r2SCAN + Boltzmann transport with electron-phonon scattering gives SrTl (space group #221) (remark: this method missed its lab check on Hall coefficients for a constant mean free path; the phonons aren't converged) a weak-field ordinary Hall coefficient at 295 K of 1.24 ×10⁻¹⁰ m³/C and a μ_Hall (T = 295 K, e-ph scattering only) of 3.7 cm2/V·s.

r2SCAN + Boltzmann transport with a constant relaxation time predicts that beta-PdBi (relaxed using the r2SCAN functional, b the shortest axis and c the longest) (remark: this method missed its lab check on Hall coefficients for a constant mean free path) has a low-field Hall coefficient R0 for H ∥ a at T = 295 K of 0.689 ×10⁻¹⁰ m³/C, a normal Hall coefficient at 295 K (low field along b, negative for n-type conduction) of 1.19 ×10⁻¹⁰ m³/C, a weak-field ordinary Hall constant at 295 K for a c-axis field (positive if hole-like) of 2.98 ×10⁻¹⁰ m³/C and a 295 K ordinary Hall coeff. (low field, avg. over directions, − for electrons, + for holes) of 1.62 ×10⁻¹⁰ m³/C.